Compound  Space group  Theory  net magnetization [μ_B/atom]
cubic double perovskite Sr₂AlTaO₆  -  r2SCANh  0.00
KNaMnO₂  C2/m  r2SCAN+U  0.00